First-principles data

Within LC-ωPBE-D3(BJ)/SMD//B3LYP-D4 with no outer waters, the aqueous equilibrium [Ni(H2O)6]²⁺ + C5H5N ⇌ [Ni(C5H5N)(H2O)5]²⁺ + H2O (ligand, in any protonation state: pyridine) (remark: the same calculation in ωB97M-V/SMD missed its lab check; the method's mean absolute error on like measurements is 8.8 log units) is found to have a log stability constant (log₁₀ K) at 25 °C of 4.8. Within ωB97M-V/SMD//B3LYP-D4 with 12 explicit outer waters plus a DLPNO-CCSD(T) correction found without them, the aqueous equilibrium [Cu(H2O)4]⁺ + C3H3NS ⇌ [Cu(C3H3NS)(H2O)3]⁺ + H2O (ligand, in any protonation state: thiazole) (remark: the same calculation in ωB97M-V/SMD missed its lab check; the method's mean absolute error on like measurements is 2.3 log units) is found to have a log stability constant (log₁₀ K) at 25 °C of 6.2. Within ωB97M-V/SMD//B3LYP-D4 with 12 explicit outer waters, the aqueous-phase conversion of [Ru(H2O)6]³⁺ to [Ru(C7H3NO4)(H2O)3]⁺ by uptake of C7H3NO4²⁻ and loss of 3 H2O (ligand, in any protonation state: dipicolinate) (remark: this method missed its lab check; the method's mean absolute error on like measurements is 1.8 log units; a structure keeps a stray imaginary mode) is found to have a log stability constant (log₁₀ K) at 25 °C of 17.1 and a ΔG°_rxn(25 °C) of -97.7 kJ/mol. the aqueous-phase conversion of [Bi(H2O)8]³⁺ to [Bi(SO4)(H2O)6]⁺ by uptake of SO4²⁻ and loss of 2 H2O (ligand, in any protonation state: sulfate) was studied in r²SCAN-D4/SMD//B3LYP-D4 with 12 explicit outer waters (remark: the same calculation in ωB97M-V/SMD missed its lab check; the method's mean absolute error on like measurements is 1.9 log units), where its log stability constant (log₁₀ K) at 25 °C equals 6.1. Within ωB97M-V/SMD//B3LYP-D4 with 12 explicit outer waters, [Hg(H2O)6]²⁺ + C3H2O4²⁻ = [Hg(C3H3O4)(OH)(H2O)2] + 3 H2O (aqueous) (ligand, in any protonation state: malonate) (remark: this method missed its lab check; the method's mean absolute error on like measurements is 1.8 log units) is found to have a log stability constant (log₁₀ K) at 25 °C of 2.2 and a ΔG°_rxn(25 °C) of -12.8 kJ/mol. the aqueous equilibrium [Ag(NH3)2]⁺ + NH3 ⇌ [Ag(NH3)3]⁺ was studied in PBE0-D3(BJ)/SMD//B3LYP-D4 with 12 explicit outer waters (remark: the same calculation in ωB97M-V/SMD missed its lab check; the method's mean absolute error on like measurements is 2.2 log units), where its log stability constant (log₁₀ K) at 25 °C equals 0.6. [ZrF4(H2O)4](aq) + F⁻(aq) ⇌ [ZrF5(H2O)]⁻(aq) + 3 H2O was studied in PBE0-D3(BJ)/SMD//B3LYP-D4 with 12 explicit outer waters (remark: the same calculation in ωB97M-V/SMD missed its lab check; the method's mean absolute error on like measurements is 2.2 log units), where its log stability constant (log₁₀ K) at 25 °C equals 6.7. the binding of C3H5NO2S²⁻ to [Cu(H2O)4]⁺ in water to give [Cu(C3H5NO2S)(H2O)]⁻ and 3 H2O (ligand, in any protonation state: L-cysteinate) was studied in ωB97M-V/SMD//B3LYP-D4 with 12 explicit outer waters plus a DLPNO-CCSD(T) correction found without them (remark: the same calculation in ωB97M-V/SMD missed its lab check; the method's mean absolute error on like measurements is 2.3 log units), where its log stability constant (log₁₀ K) at 25 °C equals 15.9. Within ωB97M-V/SMD//B3LYP-D4 with 12 explicit outer waters, the aqueous complexation reaction [Y(H2O)8]³⁺ + C2H3O2⁻ = [Y(C2H3O2)(H2O)6]²⁺ + 2 H2O (ligand, in any protonation state: acetate) (remark: this method missed its lab check; the method's mean absolute error on like measurements is 1.8 log units) is found to have a log stability constant (log₁₀ K) at 25 °C of 4.4 and a ΔG°_rxn(25 °C) of -25.4 kJ/mol. Within ωB97M-V/SMD//B3LYP-D4 with 12 explicit outer waters, the reaction [Bi(H2O)8]³⁺ + C3H4N2 ⇌ [Bi(C3H4N2)(H2O)7]³⁺ + H2O in aqueous solution (ligand, in any protonation state: imidazole) (remark: this method missed its lab check; the method's mean absolute error on like measurements is 1.8 log units) is found to have a log stability constant (log₁₀ K) at 25 °C of 3.3 and a ΔG°_rxn(25 °C) of -19.0 kJ/mol. Within ωB97M-V/SMD//B3LYP-D4 with 12 explicit outer waters, [Ni(H2O)6]²⁺ + C2H2O2S²⁻ = [Ni(C2H2O2S)(H2O)4] + 2 H2O (aqueous) (ligand, in any protonation state: thioglycolate) (remark: this method missed its lab check; the method's mean absolute error on like measurements is 1.8 log units) is found to have a log stability constant (log₁₀ K) at 25 °C of 7.2 and a ΔG°_rxn(25 °C) of -41.3 kJ/mol. Within ωB97M-V/SMD//B3LYP-D4 with no outer waters, the aqueous equilibrium [Cu(H2O)6]²⁺ + H2PO2⁻ ⇌ [Cu(H2PO2)(H2O)5]⁺ + H2O (ligand, in any protonation state: hypophosphite) (remark: this method missed its lab check; the method's mean absolute error on like measurements is 8.1 log units) is found to have a log stability constant (log₁₀ K) at 25 °C of 8.3 and a ΔG°_rxn(25 °C) of -47.3 kJ/mol. coordination of the HO2⁻ anion to [In(HO2)2(H2O)4]⁺ in water to yield neutral [In(HO2)3(H2O)3] and release one H2O (ligand, in any protonation state: peroxide) was studied in PBE0-D3(BJ)/SMD//B3LYP-D4 with 12 explicit outer waters (remark: the same calculation in ωB97M-V/SMD missed its lab check; the method's mean absolute error on like measurements is 2.2 log units; a structure keeps a stray imaginary mode), where its log stability constant (log₁₀ K) at 25 °C equals 4.2. Within ωB97M-V/SMD//B3LYP-D4 with no outer waters, the reaction of [Ni(H2O)6]²⁺ with C6H15NO3 in water to give [Ni(C6H15NO3)(H2O)2]²⁺ and 4 H2O (ligand, in any protonation state: triethanolamine) (remark: this method missed its lab check; the method's mean absolute error on like measurements is 8.1 log units) is found to have a log stability constant (log₁₀ K) at 25 °C of 11.8 and a ΔG°_rxn(25 °C) of -67.1 kJ/mol. F⁻ coordination to aqueous [InF(H2O)5]²⁺ forming [InF2(H2O)4]⁺ and releasing H2O was studied in ωB97M-V/SMD//B3LYP-D4 with no outer waters (remark: this method missed its lab check; the method's mean absolute error on like measurements is 8.1 log units; a structure keeps a stray imaginary mode), where its log stability constant (log₁₀ K) at 25 °C equals 18.2 and its ΔG°_rxn(25 °C) equals -104.1 kJ/mol. the aqueous-phase ligand exchange [Ni(H2O)6]²⁺ + C4H4O6²⁻ → [Ni(C4H4O6)(H2O)5] + H2O (ligand, in any protonation state: L-tartrate) was studied in PBE0-D3(BJ)/SMD//B3LYP-D4 with 12 explicit outer waters (remark: the same calculation in ωB97M-V/SMD missed its lab check; the method's mean absolute error on like measurements is 2.2 log units), where its log stability constant (log₁₀ K) at 25 °C equals 7.1. Within ωB97M-V/C-PCM//B3LYP-D4 with no outer waters, the aqueous equilibrium [Fe(CN)3(H2O)3]⁻ + CN⁻ ⇌ [Fe(CN)4(H2O)2]²⁻ + H2O (ligand, in any protonation state: cyanide) (remark: the same calculation in ωB97M-V/SMD missed its lab check; a species may have a lower form) is found to have a log stability constant (log₁₀ K) at 25 °C of 3.0. Within ωB97M-V/SMD//B3LYP-D4 with 12 explicit outer waters plus a DLPNO-CCSD(T) correction found without them, the binding of Cl⁻ to [BiCl2(H2O)6]⁺ in water to give [BiCl3(H2O)3] and 3 H2O (remark: the same calculation in ωB97M-V/SMD missed its lab check; the method's mean absolute error on like measurements is 2.3 log units) is found to have a log stability constant (log₁₀ K) at 25 °C of 3.4. the aqueous equilibrium [Ni(NO3)(H2O)5]⁺ + NO3⁻ ⇌ [Ni(NO3)2(H2O)4] + H2O (ligand, in any protonation state: nitrate) was studied in PBE0-D3(BJ)/SMD//B3LYP-D4 with 12 explicit outer waters (remark: the same calculation in ωB97M-V/SMD missed its lab check; the method's mean absolute error on like measurements is 2.2 log units), where its log stability constant (log₁₀ K) at 25 °C equals 1.8. Within r²SCAN-D4/SMD//B3LYP-D4 with no outer waters, the aqueous equilibrium [AsCl3] + Cl⁻ ⇌ [AsCl4]⁻ (remark: the same calculation in ωB97M-V/SMD missed its lab check; the method's mean absolute error on like measurements is 8.8 log units) is found to have a log stability constant (log₁₀ K) at 25 °C of 3.9. Within ωB97M-V/SMD//B3LYP-D4 with 12 explicit outer waters plus a DLPNO-CCSD(T) correction found without them, the aqueous equilibrium [YCl(H2O)7]²⁺ + Cl⁻ ⇌ [YCl2(H2O)6]⁺ + H2O (remark: the same calculation in ωB97M-V/SMD missed its lab check; the method's mean absolute error on like measurements is 2.3 log units; a species may have a lower form) is found to have a log stability constant (log₁₀ K) at 25 °C of -2.5. Within r²SCAN-D4/SMD//B3LYP-D4 with no outer waters, coordination of the CH2N5⁻ anion to [Au(H2O)2]⁺ in water to yield neutral [Au(CH2N5)(H2O)] and release one H2O (ligand, in any protonation state: 5-aminotetrazolate) (remark: the same calculation in ωB97M-V/SMD missed its lab check; the method's mean absolute error on like measurements is 8.8 log units) is found to have a log stability constant (log₁₀ K) at 25 °C of 18.4. Within PBE0-D3(BJ)/SMD//B3LYP-D4 with no outer waters, [NbF5(H2O)2](aq) + F⁻(aq) ⇌ [NbF6]⁻(aq) + 2 H2O (remark: the same calculation in ωB97M-V/SMD missed its lab check; the method's mean absolute error on like measurements is 8.8 log units) is found to have a log stability constant (log₁₀ K) at 25 °C of 27.7. the aqueous-phase ligand substitution [Sn(H2O)5]²⁺ + C3H3N2⁻ → [Sn(C3H4N2)(OH)(H2O)]⁺ + 3 H2O (ligand, in any protonation state: imidazole) was studied in PBE0-D3(BJ)/SMD//B3LYP-D4 with 12 explicit outer waters (remark: the same calculation in ωB97M-V/SMD missed its lab check; the method's mean absolute error on like measurements is 2.2 log units), where its log stability constant (log₁₀ K) at 25 °C equals 15.7.